Computed values

Crystal; Case; Method; Remark; Result
polar tetragonal (P4mm) PbTiO3(001) slab between the (001) faces of two short-circuited platinum electrodes; 17 cation planes thick, ending in PbO, at -1% biaxial strain, fcc Pt strained to fit the film, abrupt single-domain model, planes counted from the interface that the polarization points away from; r2SCAN+rVV10; not checked against measurements; "Fermi-level density of states of cation layer 7 6e-06 per eV per cation; Fermi-level density of states of cation layer 8 1.3e-06 per eV per cation; Fermi-level density of states of cation layer 9 6.2e-07 per eV per cation; Fermi-level density of states of cation layer 10 7.1e-07 per eV per cation; Fermi-level density of states of cation layer 11 3.1e-06 per eV per cation; Fermi-level density of states of cation layer 12 1.5e-05 per eV per cation"
hexagonal wurtzite GaN(0001) slab between the Ti-terminated (111) surfaces of two TiN electrodes shorted together; 8 cation layers, rock-salt TiN strained to match the film, abrupt interfaces, single domain, layers numbered along the polarization direction; r2SCAN+rVV10; "not checked against measurements; the electrode is strained by up to 6.6%"; "Fermi-level density of states of cation layer 7 0.0092 per eV per cation; Fermi-level density of states of cation layer 8 0.016 per eV per cation"
a shorted capacitor of polar (Pca21) Hf0.5Zr0.5O2 (001) between Mo(110) electrodes; 8 cation planes thick, ordered alloy, at -2% biaxial strain, bcc Mo strained to fit the film, abrupt single-domain model, polarization counted from cubic fluorite, planes counted from the interface that the polarization points away from; r2SCAN+rVV10; not checked against measurements; "Fermi-level density of states of cation layer 7 0.0074 per eV per cation; Fermi-level density of states of cation layer 8 0.18 per eV per cation"
hexagonal wurtzite Al0.67Sc0.33N(0001) slab between the Si-terminated (111) surfaces of two NiSi2 electrodes shorted together; 8 cation planes thick, ordered alloy with zigzag chains of the rarer cation, fluorite-type NiSi2 strained to fit the film, abrupt single-domain model, polarized from bottom to top, with one N moved from the film's outermost layer into the electrode at the bottom interface, one per 83 Å², neutral cell, planes counted from the interface that the polarization points away from; r2SCAN+rVV10; "not checked against measurements; an electrode reconstructed; the defect is spread over several sites"; "Fermi-level density of states of cation layer 7 0.0036 per eV per cation; Fermi-level density of states of cation layer 8 0.020 per eV per cation"
zero-bias junction of FE Hf0.5Zr0.5O2(001) (Pca2_1) with Ti-terminated TiN(111) on both sides; 8 cation planes thick, ordered alloy, rock-salt TiN strained to fit the film, abrupt single-domain model, polarization counted from cubic fluorite, with 1/6 O added for each outermost cation at its top interface, polarized toward the top interface, planes counted from the interface that the polarization points away from; r2SCAN+rVV10; not checked against measurements; "Fermi-level density of states of cation layer 7 0.031 per eV per cation; Fermi-level density of states of cation layer 8 0.16 per eV per cation"
a shorted capacitor of polar (Pca21) ZrO2 (001) between O-ended RuO2(100) electrodes; 8 cation planes thick, rutile RuO2 strained to fit the film, abrupt single-domain model, polarization counted from cubic fluorite, polarity named as it started, planes counted from the interface that the polarization points away from; r2SCAN+rVV10; "not checked against measurements; the film's middle turned into the tetragonal phase; an electrode reconstructed"; "Fermi-level density of states of cation layer 7 0.0026 per eV per cation; Fermi-level density of states of cation layer 8 0.047 per eV per cation"
RuAl(110)/FE-ZrO2(001) (Pca2_1)/RuAl(110) junction at zero bias (short circuit); film thickness 8 cation planes, CsCl-type RuAl electrodes strained to the film, sharp interfaces, single domain, cubic fluorite reference for P, plane index increasing in the direction of P; r2SCAN+rVV10; not checked against measurements; "Fermi-level density of states of cation layer 7 0.0056 per eV per cation; Fermi-level density of states of cation layer 8 0.11 per eV per cation"
a shorted capacitor of polar (Pca21) Hf0.5Zr0.5O2 (001) between W(111) electrodes; 8 cation planes thick, ordered alloy, bcc W strained to fit the film, abrupt single-domain model, polarization counted from cubic fluorite, planes counted from the interface that the polarization points away from; r2SCAN+rVV10; "not checked against measurements; the electrode is strained by up to 6.7%"; "Fermi-level density of states of cation layer 7 0.0087 per eV per cation; Fermi-level density of states of cation layer 8 0.19 per eV per cation"
P4mm BaTiO3(001) ferroelectric capacitor with RuO2-terminated SrRuO3(001) top and bottom electrodes in short circuit; 17 cation planes thick, ending in BaO, cubic perovskite SrRuO3 strained to fit the film, abrupt single-domain model, with La in place of all the outermost cations at its top interface, polarized away from the top interface, reached by spontaneous reversal from the opposite polarity, planes counted from the interface that the polarization points away from; r2SCAN+rVV10; not checked against measurements; "Fermi-level density of states of cation layer 7 2.5e-06 per eV per cation; Fermi-level density of states of cation layer 8 7.4e-06 per eV per cation; Fermi-level density of states of cation layer 9 2.2e-07 per eV per cation; Fermi-level density of states of cation layer 10 2.1e-05 per eV per cation; Fermi-level density of states of cation layer 11 1.7e-06 per eV per cation; Fermi-level density of states of cation layer 12 0.00032 per eV per cation"
a shorted capacitor of polar (Pca21) HfO2 (001) between RuAl(110) electrodes; 8 cation planes thick, CsCl-type RuAl strained to fit the film, abrupt single-domain model, polarization counted from cubic fluorite, planes counted from the interface that the polarization points away from; r2SCAN+rVV10; not checked against measurements; "Fermi-level density of states of cation layer 7 0.0060 per eV per cation; Fermi-level density of states of cation layer 8 0.13 per eV per cation"
RuAl(001)/KNbO3(001)/RuAl(001) capacitor (P4mm film, Ru-terminated electrodes) under short-circuit boundary conditions; 17 cation planes with NbO2 outermost, RuAl (structure type CsCl) strained to the film's in-plane cell, sharp-interface monodomain model, planes indexed across the film from the tail to the head of P; r2SCAN+rVV10; "not checked against measurements; the electrode is strained by up to 5.8%"; "Fermi-level density of states of cation layer 7 0.00017 per eV per cation; Fermi-level density of states of cation layer 8 3.9e-06 per eV per cation; Fermi-level density of states of cation layer 9 0.00032 per eV per cation; Fermi-level density of states of cation layer 10 1.7e-05 per eV per cation; Fermi-level density of states of cation layer 11 0.0020 per eV per cation; Fermi-level density of states of cation layer 12 0.00014 per eV per cation"
short-circuited SrNbO3(001)/wurtzite AlN(0001)/SrNbO3(001) capacitor with SrO-terminated electrodes; 8 cation planes thick, cubic perovskite SrNbO3 strained to fit the film, abrupt single-domain model, planes counted from the interface that the polarization points away from; r2SCAN+rVV10; "not checked against measurements; the electrode is strained by up to 5.7%; an electrode reconstructed"; "Fermi-level density of states of cation layer 7 0.018 per eV per cation; Fermi-level density of states of cation layer 8 0.16 per eV per cation"
(0001)-oriented wurtzite AlN between short-circuited (110)-oriented IrAl electrodes; 8 cation planes thick, CsCl-type IrAl strained to fit the film, abrupt single-domain model, polarized from bottom to top, with one N moved from the film's outermost layer into the electrode at the top interface, one per 83 Å², neutral cell, planes counted from the interface that the polarization points away from; r2SCAN+rVV10; "not checked against measurements; the electrode is strained by up to 5.8%"; "Fermi-level density of states of cation layer 7 0.014 per eV per cation; Fermi-level density of states of cation layer 8 0.028 per eV per cation"
a shorted capacitor of wurtzite AlN (0001) between Ag(110) electrodes; 8 cation planes thick, fcc Ag strained to fit the film, abrupt single-domain model, planes counted from the interface that the polarization points away from; r2SCAN+rVV10; "not checked against measurements; the electrode is strained by up to 7.0%; an electrode reconstructed"; "Fermi-level density of states of cation layer 7 0.0045 per eV per cation; Fermi-level density of states of cation layer 8 0.020 per eV per cation"
hexagonal wurtzite AlN(0001) slab between the Ti-terminated (111) surfaces of two TiC electrodes shorted together; 8 cation layers, rock-salt TiC strained to match the film, abrupt interfaces, single domain, layers numbered along the polarization direction; r2SCAN+rVV10; not checked against measurements; "Fermi-level density of states of cation layer 7 0.0028 per eV per cation; Fermi-level density of states of cation layer 8 0.0056 per eV per cation"
hexagonal wurtzite ZnO(0001) slab between the N-terminated (111) surfaces of two NbN electrodes shorted together; 8 cation layers, rock-salt NbN strained to match the film, abrupt interfaces, single domain, layers numbered along the polarization direction; r2SCAN+rVV10; "not checked against measurements; an electrode reconstructed"; "Fermi-level density of states of cation layer 7 0.0043 per eV per cation; Fermi-level density of states of cation layer 8 0.044 per eV per cation"
zero-bias junction of FE Hf0.5Zr0.5O2(001) (Pca2_1) with O-terminated RuO2(100) on both sides; 8 cation planes thick, ordered alloy, rutile RuO2 strained to fit the film, abrupt single-domain model, polarization counted from cubic fluorite, polarized from bottom to top, with one O moved from the film's outermost layer into the electrode at the bottom interface, one per 79 Å², neutral cell, planes counted from the interface that the polarization points away from; r2SCAN+rVV10; "not checked against measurements; the film became distorted at an interface"; "Fermi-level density of states of cation layer 7 0.0024 per eV per cation; Fermi-level density of states of cation layer 8 0.048 per eV per cation"
a shorted capacitor of tetragonal (P4mm) KNbO3 (001) between Al(001) electrodes; 16 cation planes thick, ending in NbO2 below and KO above, fcc Al strained to fit the film, abrupt single-domain model, polarized toward the top interface, planes counted from the interface that the polarization points away from; r2SCAN+rVV10; "not checked against measurements; an electrode reconstructed"; "Fermi-level density of states of cation layer 7 0.29 per eV per cation; Fermi-level density of states of cation layer 8 0.0049 per eV per cation; Fermi-level density of states of cation layer 9 0.44 per eV per cation; Fermi-level density of states of cation layer 10 0.0079 per eV per cation; Fermi-level density of states of cation layer 11 0.73 per eV per cation; Fermi-level density of states of cation layer 12 0.012 per eV per cation"
wurtzite AlN(0001) film sandwiched between two Ni(111) electrodes under short-circuit boundary conditions; sharp-interface monodomain model, 8 cation planes numbered from tail to head of P, Ni (fcc, Fm-3m) strained to the film's in-plane cell; r2SCAN+rVV10; not checked against measurements; "Fermi-level density of states of cation layer 7 0.0046 per eV per cation; Fermi-level density of states of cation layer 8 0.013 per eV per cation"